When CaZnSi3O8 (space group P-1) is calculated with r2SCAN meta-GGA, the electron Frohlich coupling is 2.27, the electron polaron binding is 162 meV, the electron polaron mass is 0.77 m_e, the hole Frohlich coupling is 9.27 and the mean longitudinal polar phonon is 70 meV.
When LaHBr2 (space group P6_3/mmc) is calculated with r2SCAN+rVV10 and r2SCAN, the strongest infrared line is 1019 cm-1, the strongest infrared line's intensity is 3891 km/mol, the total infrared intensity is 4254 km/mol and the highest polar longitudinal frequency is 1124 cm-1.
We ran r2SCAN+U on calcium nickel manganese oxide (Ca3NiMnO6) (space group R-3c) and found that its rms displacement along one axis at 0 K (Ca) is 0.046 Å, its rms displacement along one axis at 0 K (Ni) is 0.042 Å, its rms displacement along one axis at 0 K (Mn) is 0.034 Å and its rms displacement along one axis at 0 K (O) is 0.056 Å.
We ran r2SCAN+U and HSE06 on VAlAsO6 (space group P4_2nm) and found that its electronic permittivity is 4.82, its ionic permittivity is 16.0, its refractive index is 2.20, its birefringence is 0.146, its reflectance below the gap is 0.140 and its electronic polarisability is 11.1 Å³ per formula unit.
When rubidium bismuth sulfide (RbBiS2) (space group R-3m) (at T = 300 K) is calculated with r2SCAN+rVV10, the median free path (heat carriers) is 9.5 nm, the median speed (heat carriers) is 1.7 km/s and the median lifetime (heat carriers) is 6.2 ps.
When TiP-type ZrAs (space group P63/mmc) is calculated with r2SCAN meta-GGA, the rms displacement along one axis at 298 K (Zr) is 0.071 Å and the rms displacement along one axis at 298 K (As) is 0.068 Å.
When BaSe3 (space group P-421m) (at 300 K) is calculated with r2SCAN+rVV10, the lattice thermal conductivity within one 100 nm grain (a) is 1.0 W/(m K), the lattice thermal conductivity within one 100 nm grain (b) is 1.0 W/(m K) and the lattice thermal conductivity within one 100 nm grain (c) is 0.97 W/(m K).
We ran HSE06 + SOC on In3AsTe3 (space group Cm) and found that its undoped conductivity over relaxation time (third, 300 K) is 0.00047 ×10¹⁸ per Ω m s, its undoped conductivity over relaxation time (third, 600 K) is 0.054 ×10¹⁸ per Ω m s and its undoped conductivity over relaxation time (third, 900 K) is 0.32 ×10¹⁸ per Ω m s.
We ran r2SCAN+rVV10 on AgBiO2 (space group P21/m) (at 600 K) and found that its median free path (heat carriers) is 19 nm, its median speed (heat carriers) is 1.9 km/s and its median lifetime (heat carriers) is 9.4 ps.
When Ca3BN3 (space group P63/m) (at 300 K) is calculated with r2SCAN meta-GGA, the frequency below which heat is carried (50%) is 84 cm-1 and the frequency below which heat is carried (90%) is 233 cm-1.
When magnesium nickel phosphide (MgNi2P) (space group Pnma) is calculated with r2SCAN meta-GGA, the volume is 12.6 Å³ per atom.
When trithorium tetraphosphide (space group I-43d) is calculated with HSE06 hybrid DFT, the electronic permittivity is 17.6, the refractive index is 4.20, the birefringence is 0.000, the reflectance below the gap is 0.378 and the electronic polarisability is 33.0 Å³ per formula unit.
We ran HSE06 + SOC on electrons in Sc2Se3 (space group Fddd) and found that its highest power factor over relaxation time (300 K) is 12 ×10¹⁰ W/(m K² s), its highest power factor over relaxation time (600 K) is 29 ×10¹⁰ W/(m K² s) and its highest power factor over relaxation time (900 K) is 47 ×10¹⁰ W/(m K² s).
We ran r2SCAN meta-GGA on perovskite lanthanum scandium oxide and found that its strongest Raman line is 215 cm-1, its strongest Raman line percent of area is 13, its strongest Raman line efficiency is 67 ×10⁻⁹ per cm per sr, its total Raman efficiency is 520 ×10⁻⁹ per cm per sr and its mean electronic permittivity is 4.63.
We ran r2SCAN + SOC on positive charge carriers (holes) in C4H14Li2O12P4 (space group C2/c) and found that its Seebeck coefficient at 300 K (doping 1e+18 per cm³) is 677 μV/K, its Seebeck coefficient at 300 K (doping 1e+19 per cm³) is 480 μV/K, its Seebeck coefficient at 300 K (doping 1e+20 per cm³) is 290 μV/K and its Seebeck coefficient at 300 K (doping 1e+21 per cm³) is 138 μV/K.
We ran HSE06 + SOC on positive charge carriers (holes) in beta-trilithium tantalate (space group C2/c) and found that its Seebeck coefficient at 900 K (doping 1e+18 per cm³) is 887 μV/K, its Seebeck coefficient at 900 K (doping 1e+19 per cm³) is 688 μV/K, its Seebeck coefficient at 900 K (doping 1e+20 per cm³) is 490 μV/K and its Seebeck coefficient at 900 K (doping 1e+21 per cm³) is 294 μV/K.
We ran r2SCAN + SOC on positive charge carriers (holes) in calcium zinc oxide (CaZn7O8) (space group P3m1) and found that its Seebeck coefficient at 300 K (doping 1e+18 per cm³) is 672 μV/K, its Seebeck coefficient at 300 K (doping 1e+19 per cm³) is 474 μV/K, its Seebeck coefficient at 300 K (doping 1e+20 per cm³) is 286 μV/K and its Seebeck coefficient at 300 K (doping 1e+21 per cm³) is 126 μV/K.
We ran r2SCAN meta-GGA on InCu2BS4 (space group I-4) (remark: signs depend on the cell's orientation) and found that its electrons' part of the Pockels coefficient (r51) is 3.31 pm/V, its electrons' part of the Pockels coefficient (r13) is 3.37 pm/V, its electrons' part of the Pockels coefficient (r41) is 0.04 pm/V and its electrons' part of the Pockels coefficient (r63) is 0.04 pm/V.
When TiRuAl2 intermetallic (space group F-43m) is calculated with r2SCAN meta-GGA (remark: signs depend on the cell's orientation), the piezoelectric strain coefficient (d14) is -2.6 pC/N.
We ran r2SCAN meta-GGA on Heusler ZnNi2Ge and found that its electron phonon coupling lambda is 0.61, its three lowest branches share of lambda is 65 %, its superconducting temperature is 1.8 K, its superconducting temperature anisotropic is 2.6 K, its superconducting temperature by McMillan's formula is 2.0 K and its superconducting temperature by Allen and Dynes formula is 2.1 K.
We ran r2SCAN meta-GGA on magnesium mercury cadmium selenide (MgHg2CdSe4) (space group I-42m) and found that its band gap's slope at 300 K (by vibrations at a fixed lattice) is -0.04 meV/K, its band gap's zero point shift (by vibrations at a fixed lattice) is -46 meV and its band gap's shift at 300 K (by vibrations at a fixed lattice) is -44 meV.
We ran r2SCAN + SOC on positive charge carriers (holes) in InAg2BS4 (space group I-4) and found that its highest power factor over relaxation time (300 K) is 16 ×10¹⁰ W/(m K² s), its highest power factor over relaxation time (600 K) is 42 ×10¹⁰ W/(m K² s) and its highest power factor over relaxation time (900 K) is 55 ×10¹⁰ W/(m K² s).
We ran r2SCAN+U and HSE06 on FeW3P6O24 (space group P1) and found that its static dielectric constant is 9.7.
When gamma-Cu3SbS3 is calculated with r2SCAN meta-GGA, the elastic constant (C11) is 56.1 GPa, the elastic constant (C12) is 35.3 GPa, the elastic constant (C13) is 38.2 GPa, the elastic constant (C22) is 49.1 GPa, the elastic constant (C23) is 44.0 GPa and the elastic constant (C33) is 96.3 GPa.